DFT results

Calculations on a Cl atom (in Cl3Si2; bonded to Si; one of 3 alike) of the adsorbed product of the step O-H* + (O)2Si(SiCl3)Cl* → (O)3Si(SiCl3)* + HCl (earlier: Si2Cl6 binds at O-H and loses Cl as HCl, then the grafted group loses Cl as HCl to another O-H; SiCl3 = trichlorosilyl) on a-SiO2 (4.1 OH/nm²) (coverage 0.69 per nm²) with r2SCAN ΔSCF on r2SCAN+rVV10 geometries (remark: its lab check passed, but had no case like this; one small patch, and a learned potential made the glass; the surface is metastable, as it has a lower form; the product may have lower forms) yield an EB(Cl 2p3/2) (adsorbate-free surface E_vac = 0, calibrated to one experimental line) of 205.89 eV.

Calculations on an H atom (of a hydroxyl; nearest O at 0.969 and 2.12 Å; its O has Zn at 2.07 Å (which has 4 O), In at 2.22 Å (5 O), In at 2.32 Å (6 O)) at interstitial H (charge -1; as a hydroxyl; nearest metals Zn at 2.4 Å, Zn at 2.5 Å, In at 2.8 Å, In at 2.9 Å and In at 2.9 Å) in amorphous In-Ga-Zn oxide (In:Ga:Zn = 2:2:1) with r²SCAN (remark: such values missed their lab check, which had only other elements; a learned potential made the glass; metals trap two of the electrons, and in HSE06 such forms are almost never as stable as charge +1; includes a lasting rearrangement of the glass) yield a ²H quadrupolar coupling constant (C_Q) of 0.286 MHz and an electric-field-gradient (EFG) asymmetry η of 0.04.

Calculations on an O vacancy with added NH (charge 0; 1.2 Å into the amorphous InGaZnO4 from the interface; nearest its centre are H at 0.5 Å, N at 0.5 Å and Al at 2.0 Å) in a stack of amorphous InGaZnO4 with an amorphous Al2O3 overlayer with PBEsol on HSE06 geometries (remark: atoms' shifts narrowly missed their lab check; one small model of the interface) yield an initial-state contribution to the defect-induced Al 2p binding-energy shift of an atom 3.6 Å from the defect's center of 0.03 eV, an initial-state contribution to the defect-induced Al 2p binding-energy shift of an atom 3.7 Å from the defect's center of -0.01 eV, an initial-state contribution to the defect-induced In 3d binding-energy shift of an atom 3.7 Å from the defect's center of -0.01 eV and an initial-state contribution to the defect-induced O 1s binding-energy shift of an atom 3.8 Å from the defect's center of -0.01 eV.

Calculations on a surface O atom (bonded to 3 Zr, and to B of the adsorbate; 0.8 Å below the adsorbate-free surface's top heavy atom) beside reacted B2H6 (rearranged) on hydroxylated monoclinic ZrO2(-111), with 4.5 bridging OH per nm² (coverage 0.75 per nm²) with r2SCAN on r2SCAN+rVV10 geometries (remark: other products may be lower) yield a net Bader charge of the oxygen atom in the ground state of -1.50 e and a Bader charge of O with the core hole (hole charge included) of -0.90 e.

With r2SCAN+rVV10, we obtain for a free-standing (001) film of 10 cation layers cut from rutile (P42/mnm) TiO2 (at -2% biaxial strain, bare) (remark: not checked against measurements) an average metal–oxygen bond distance for O bonded to 2 cations on the side with the higher vacuum level of 1.85 Å and an average partial charge (Bader) of O with cation coordination number 2 at the higher-vacuum-level termination of -1.13 e.

Calculations on an O atom (bonded to 2 In and 1 Ga; 3.93 Å from the defect) at an O vacancy (charge +2; the missing O was bonded to 1 Ga and 2 Zn; nearest metals Zn at 1.9 Å, Ga at 2.1 Å, Zn at 2.6 Å, Zn at 2.8 Å and Zn at 3.3 Å) in InGaZnO4 (amorphous) with LAK on r2SCAN geometries (remark: such values missed their lab check; a learned potential made the glass) yield a ¹⁷O C_Q of 5.03 MHz.

Calculations on the bond-breaking step HCOOH* → CHOH* + O* on oxygen-precovered molybdenum (110), 10.7 O nm⁻² (1.12 nm² cell) with r2SCAN+rVV10//rev-vdW-DF2 (remark: not checked against measurements; the layer rearranges into a lower form than its reference; the layer has a lower arrangement that the search missed) yield a ΔEr (each adsorbed species calculated separately) of -1.13 eV.

With HSE06 ΔSCF on r2SCAN+rVV10 geometries, we obtain for a Si atom (bonded to O and 3 C) of intact adsorbed SiMe3(OEt) on amorphous HfO2 with 6.7 OH per nm² (coverage 0.84 per nm²) (remark: its lab check passed, but had no case like this; one small patch, and a learned potential made the glass) an EB(Si 2p3/2) (adsorbate-free surface E_vac = 0, calibrated to one experimental line) of 105.86 eV.

Calculations on the dissociative attachment process e + RuOF2 → O + RuF2⁻ in the gas phase with ωB97M-V//ωB97X-D3(BJ) (remark: not checked against measurements) yield a 0 K thermochemical limit for the reaction of 1.98 eV.

Calculations on the reaction [C6H6N]* + Ru(tmm)(CO)3 → [C6H6N]Ru(tmm)(CO)2* + CO (Ru(tmm)(CO)3 = tricarbonyl(trimethylenemethane)ruthenium) at a full inhibitor layer of aniline (bound by aniline + OH* → C6H6N* + H2O; 4.5 per nm²), less one molecule per cell, on a-Al2O3 (7.2 OH/nm²) (1.11 nm² cell) with r2SCAN+rVV10 (remark: an unconfirmed saddle; one patch of a glass that a learned potential made; the slab has a lower form) yield a transition-state Ru–N distance (reacting atoms) of 3.77 Å and a transition-state Ru–C distance (reacting atoms) of 2.78 Å.

Calculations on Ru(CO)4 adsorbed on Ru(0001) with r2SCAN+rVV10//rev-vdW-DF2 (remark: the same calculation in rev-vdW-DF2 missed its lab check; some starts fell apart, so it may be short-lived) yield an adsorption energy E_ads (negative = bound) of -4.85 eV and a formation energy ΔEf with respect to solid ruthenium and gaseous CH4, H2O and H2 of 5.38 eV.

Calculations on Al in place of one Si atom 1.4 Å below the Si-terminated NiSi2(111) surface with rev-vdW-DF2 (remark: this method missed its lab check on pure metals) yield an energy to replace one silicon atom with aluminum using the elemental solids as reservoirs of -0.51 eV and a solute segregation energy (zero at the corresponding site 4.6 Å deep, negative where this site is more stable) of 0.28 eV.

With PBE0-D3(BJ), we obtain for the gas-phase reaction TiH(OMe)3 → TiH(OMe)2 + OMe a r(Ti-O), leaving ligand, reactant geometry of 1.771 Å, a total Wiberg-Mayer bond order to the leaving ligand of 1.03, a relaxed force constant of the dissociating bond of 388 N/m, a Bader charge of the leaving ligand in the reactant of -0.57 e and an electronic dissociation energy to frozen fragments of 461 kJ/mol.

With PBEsol, we obtain for the Σ31 (7-32)[11-2] symmetric tilt grain boundary in diamond-cubic Si (remark: not checked against measurements; may depend on the cell's size) a work of separation of 2.36 J/m2.

Calculations on heavily antimony-doped ZnO (P63mc, 2.78% of the zinc replaced, 1.2×10²¹ dopant atoms/cm³) (periodic array of neutral dopants, at the undoped r2SCAN lattice, site symmetry 3m, no spin-orbit coupling) with r²SCAN (remark: the same calculation in HSE06 missed its lab check; another form is close in energy, and other methods may prefer it) yield a theoretical electron-induced band gap change in the pristine host (jellium model, equal carrier density) of -0.025 eV, a blue shift of the absorption edge of the undoped host at the same electron concentration in jellium of 1.335 eV, an electron optical mass in the jellium-doped pure host at equal carrier density of 0.469 m_0 and a Drude plasma frequency of the pristine host with the same electron concentration and a uniform compensating background of 1.86 eV.

With r2SCAN+rVV10, we obtain for monoclinic (P21/c) Hf0.5Zr0.5O2 with Si on 3.12% of the cation sites and uncompensated vacancies on 3.12% of the O sites (stress-free, one quasi-random Zr16Hf15SiO62 cell) a theoretical density of 7.748 g/cm3 and an effective polar phonon frequency of 347 cm⁻¹.